{"compound": "InGaZnO4", "space_group": "P2/m", "system": "N on O's site next to W on In's site, Ga and Zn ordered in rows, charge +1, spin 1/2, on the In site with 6 O at a mean 2.19 Å and the O site with 1 Ga and 3 In at a mean 2.15 Å, about Cs symmetry, nucleus: In with 6 O at 2.15 to 2.23 Å, 3.32 Å from the atom with the most spin, mean of 2 alike", "method": "r²SCAN on HSE06 geometries", "remark": "sensitive to the k-mesh; the isotropic part lacks core polarization", "isotropic ¹¹⁵In hyperfine coupling a [MHz]": 690, "axial ¹¹⁵In hyperfine coupling b (A∥ = a + 2b) [MHz]": 6.25}
{"compound": "SiH₂Cl₂* → SiH₂Cl* + Cl* on Ni/Si-terminated NiSi(111) with 0.6 iPr-dad per nm²", "system": "1.54 nm² cell, iPr-dad: 1,4-diisopropyl-1,4-diazabutadiene", "method": "harmonic transition-state theory on RPBE//rev-vdW-DF2", "remark": "the path may rise further; only an estimate, as no saddle converged", "log10 of the backward rate constant in s⁻¹ (300 °C, per site at unit coverages)": -1.4, "log10 of the reaction probability per collision from the gas (300 °C, if the layer doesn't block it)": -8.3}
{"compound": "La-doped m-Hf₀.₂₅Zr₀.₇₅O₂ (P21/c), 12.5 cat% La, with 3.12% compensating O vacancies", "system": "zero pressure, one Zr₂₁Hf₇La₄O₆₂ SQS", "method": "DFT-r2SCAN", "mean static permittivity (at fixed strain)": 20.8, "lowest principal static permittivity (at fixed strain)": 17.9, "middle principal static permittivity (at fixed strain)": 21.4, "highest principal static permittivity (at fixed strain)": 23.2}
{"compound": "OH-terminated amorphous SiO₂ (4.1 OH nm⁻²)", "system": "band of the twist of CH2 bonded to C and Si (mixed with the rock of CH3 bonded to C; the higher in wavenumber of 2 such; one mode per cell) at the reacting site after the step O-H* + O-Si(nPr)Cl2* → (O)2Si(nPr)Cl* + HCl (earlier: Si(nPr)Cl3 binds at O-H and loses Cl as HCl), 1.5 nm² per periodic cell", "method": "r²SCAN+rVV10", "remark": "such values missed their lab check in r2SCAN+rVV10; one small patch, and a learned potential made the glass; the product may have lower forms", "harmonic wavenumber [cm-1]": 1239, "harmonic wavenumber with D in place of H [cm-1]": 1006}
{"compound": "a-In–Ga–Zn–O with cation ratio In:Ga:Zn = 10:1:1", "system": "O atom (bonded to 4 In; 3.24 Å from the defect) at an O vacancy holding two H (charge 0; as two H on metals; the missing O was bonded to 3 In and 1 Ga; nearest metals Ga at 1.8 Å, In at 2.3 Å, In at 2.4 Å, In at 2.5 Å and In at 3.6 Å)", "method": "HSE06 on r²SCAN geometries", "remark": "such values missed their lab check; a learned potential made the glass; includes a lasting rearrangement of the glass; the sign means little, as η is near 1", "quadrupole coupling C_Q of ¹⁷O [MHz]": -2.78}
{"compound": "amorphous InZnO_x (In/Zn = 1/2)", "system": "In atom (bonded to 6 O; 3.68 Å from the defect) at an O vacancy (charge 0; the missing O was bonded to 1 In and 3 Zn; nearest metals Zn at 1.6 Å, In at 1.6 Å, Zn at 2.2 Å, Zn at 2.8 Å and In at 3.3 Å)", "method": "LAK on r²SCAN geometries", "remark": "such values missed their lab check, which had only other elements; a learned potential made the glass; it may ionize in a larger cell", "quadrupole coupling C_Q of ¹¹⁵In [MHz]": -100}
{"compound": "pristine TiN(100)", "system": "ordered monolayer of the thiol C6HF5S (R-SH → RS* + ½ H2, R = pentafluorophenyl), areal density 3.74 nm⁻², 2-molecule supercell", "method": "BEEF-vdW on rev-vdW-DF2 geometries", "remark": "not checked against measurements", "reaction energy per molecule (from the uncoated surface and the gas, negative if favourable) [eV]": -1.37, "work function of the uncoated surface [eV]": 3.15}
{"compound": "gaseous CoCp(CO)(NCMe)⁻", "system": "doublet, in loosely held pieces, anion of: (acetonitrile)(carbonyl)(cyclopentadienyl)cobalt", "method": "ωB97X-D3(BJ)", "shortest Co-C distance [Å]": 1.685, "Co-N distance [Å]": 6.229}
{"compound": "perovskite BaTiO3 with 2 La for Ba and 2 Ga for Ti in 8 formula units", "system": "one quasi-random cell, stress-free, space group Cm, pseudocubic axes a ≤ b ≤ c", "method": "DFT-PBEsol", "remark": "the same calculation in r2SCAN+rVV10 missed its lab check; the cell is polar, so this may be a frozen ferroelectric's response", "soft-mode frequency along a [cm-1]": 65, "soft-mode frequency along b [cm-1]": 131, "soft-mode frequency along c [cm-1]": 131, "soft-mode share of the ionic permittivity along a": 0.53, "soft-mode share of the ionic permittivity along b": 0.11, "soft-mode share of the ionic permittivity along c": 0.11}
{"compound": "F-covered GaN(10-10) at a coverage of 8.1 F atoms/nm², starting from the clean surface", "system": "removal of one surface atom as GaF3(g), 0.99 nm² slab cell", "method": "RPBE//r²SCAN+rVV10", "remark": "not checked against measurements; a rebuilt layer, which a real surface needn't reach; an upper bound", "removal energy (at the easiest site found, with any ligands taken from the surface) [eV]": 3.63}
{"compound": "uncovered (110) face of molybdenum", "system": "I atom (bonded to Ti, and to 2 Mo of the surface; one of 2 alike) of intact adsorbed TiI4, surface concentration Γ = 0.89 nm⁻²", "method": "PBEsol ΔSCF on r²SCAN+rVV10 geometries", "remark": "its lab check passed, but had no case like this; partly dissociated, with a bond stretched by over 18%; at best metastable, as a reacted form is lower", "core-level I 3d5/2 binding energy (from the Fermi level, calibrated to one measured line) [eV]": 620.24}
{"compound": "HfO2", "space_group": "Pca21", "system": "C on O's site, on the O site with 4 Hf neighbours at a mean 2.18 Å, net spin 1 μB at charge -1 and 0 μB at charge -2", "method": "DFT-HSE06", "mass-weighted displacement ΔQ between the charge states (-1/-2) [amu^½ Å]": 3.02, "largest displacement of an atom between the charge states (-1/-2) [Å]": 0.11}
{"compound": "a-In–Ga–Zn–O with cation ratio In:Ga:Zn = 1:4:1", "system": "In atom (bonded to 5 O; 2.82 Å from the defect) at interstitial H (charge -1; as a hydroxyl; nearest metals Ga at 2.4 Å, Zn at 2.5 Å, Ga at 2.8 Å, In at 2.8 Å and Zn at 3.0 Å)", "method": "HSE06 on r²SCAN geometries", "remark": "such values missed their lab check, which had only other elements; a learned potential made the glass; metals trap two of the electrons, and in HSE06 such forms are almost never as stable as charge +1", "quadrupole coupling C_Q of ¹¹⁵In [MHz]": -146}
{"compound": "formation of SiHI₂* and H* from SiH₂I₂* on the Co/Si-terminated CoSi(100) slab with I preadsorbed at an areal density of 5.1 nm⁻²", "system": "slab cell with a surface area of 1.17 nm²", "method": "harmonic transition-state theory on r²SCAN+rVV10//rev-vdW-DF2", "remark": "the same calculation in rev-vdW-DF2 missed its lab check on clean surfaces' barriers; the layer rearranges into a higher form than its reference, and a lower one may exist; the search may have missed a lower arrangement of the layer; any barrier to entering the layer is left out; the slab's lower magnetic state isn't used", "log10 of the reaction probability per collision from the gas (300 °C, if the layer doesn't block it)": -3.4}
{"compound": "H interstitial near the Al₂O₃/Al₀.₂₅Ga₀.₇₅N(0001) interface", "system": "z = 2.1 Å into the a-Al₂O₃ from interface 2, Al₀.₂₅Ga₀.₇₅N N face (000-1) against amorphous Al₂O₃, coordination 1 O (q = +1) and 2 Al (q = -1)", "method": "DFT-HSE06", "remark": "one site in one model; its depth differs with its charge; this method missed its lab check; includes rebonding", "mass-weighted displacement ΔQ between the charge states (+1/-1) [amu^½ Å]": 9.7}
{"compound": "aqueous oxidation of the Si-H bond of SiH(CH3)2-H (a cluster model of hydrogen-rich SiC or SiCO) by H2O2", "system": "+3 explicit H2O, 1 M etchant, 1-step oxidation", "method": "ωB97M-V/C-PCM//B3LYP-D4", "remark": "this method missed its lab check; the change with temperature is unreliable", "log10 of the Eyring rate per bond in s⁻¹ (80 °C, 1 mol/L of etchant)": -10.9}
{"compound": "fully OH-capped 4H-SiC(0001) surface, one OH per topmost Si", "system": "ordered monolayer of the silanetriol C6H3F5O3Si (O-H* + R-Si(OH)3 → O-Si(OH)2R* + H2O, R = pentafluorophenyl), areal density 3.05 nm⁻², 1-molecule supercell", "method": "rev-vdW-DF2", "remark": "not checked against measurements; on the hexagonally stacked one of this polytype's two terraces; the silanes aren't cross-linked", "reaction energy per molecule (from the uncoated surface and the gas, negative if favourable) [eV]": -0.70, "reaction energy per area (from the uncoated surface and the gas, negative if favourable) [eV/nm²]": -2.1}
{"compound": "gaseous Zn(OtBu)2", "system": "name: bis(tert-butoxo)zinc", "method": "binary-encounter-Bethe (BEB) theory on Hartree-Fock orbitals with an ωB97M-V threshold", "remark": "this method missed its lab check", "peak total electron-impact ionization cross section [Å²]": 26.2}
{"compound": "CH3C(CH2)OH adsorbed on Pt(111)", "method": "RPBE//rev-vdW-DF2", "remark": "the same calculation in rev-vdW-DF2 missed its lab check", "adsorption energy (negative if bound) [eV]": -0.38, "formation energy (against CH4(g), H2O(g) and H2(g)) [eV]": 3.34}
{"compound": "pseudomorphic Si0.5Ge0.5 on Si(001)", "system": "Ge atom (bonded to 2 Si at 2.38 to 2.40 Å and 2 Ge at 2.42 to 2.45 Å; 3.8 Å from the defect's centre; 2.1 Å into the Si0.5Ge0.5 from the interface) at a Ge vacancy (charge -1; spin moment 1 μB; 4.9 Å into the Si0.5Ge0.5 from the interface) in a stack", "method": "HSE06 ΔSCF", "remark": "atoms' shifts narrowly missed their lab check; one small model of the interface; the mean of any spin-split line", "core-level Ge 2p binding-energy shift (relative to the same atom without the defect) [eV]": -0.29}
{"compound": "m-zirconium(IV) oxide", "system": "Ta(Zr)-Ge(Zr), charge -1, atom: Ge with 3 O at 1.93 to 2.03 Å, part of the defect", "method": "r²SCAN ΔSCF", "remark": "such values missed their lab check", "core-level Ge 2p binding-energy shift (relative to Ge on Zr's site at charge 0) [eV]": -2.04, "initial-state part of the Ge 2p shift (relative to Ge on Zr's site at charge 0) [eV]": -2.05, "final-state (screening) part of the Ge 2p shift (relative to Ge on Zr's site at charge 0) [eV]": 0.01}
{"compound": "β-gallium sesquioxide", "system": "Cd(Ga), charge +1, spin 1, on the Ga site with 6 O at a mean 2.00 Å, about Cs symmetry, nucleus: Cd with 6 O at 2.06 to 2.20 Å, part of the defect, 2.17 Å from the atom with the most spin", "method": "r²SCAN on HSE06 geometries", "net spin on the atom (in its Voronoi cell) [electrons]": 0.203}
{"compound": "Si dangling bond (two Si and one O back bonds) near the interface of HfO₂ on Si(001) with a SiO₂ interlayer", "system": "0.6 Å into the Si from interface 1, the upper (001) face of Si against SiO2, total charge +1, reaction: Si-H → bare Si + H in a nearby bond", "method": "HSE06 + transition-state theory with a kT/h prefactor", "remark": "one path at one site in one model; the products have a lower arrangement; this method missed its lab check", "log10 of the zero-point-corrected reverse rate per second (at 125 °C)": 6.6, "log10 of the zero-point-corrected reverse rate per second (at 400 °C)": 9.4}
{"compound": "B4 zinc monoxide", "system": "P(O), total magnetic moment 0 μB for q = +7 and 1 μB for q = +6", "method": "DD-r²SCAN", "remark": "it has rearranged away from the named sites; the same atoms are lower as another defect; an unsure charge correction; such values missed their lab check", "relaxation energy (charge +7, from the geometry of charge +6) [eV]": 1.38}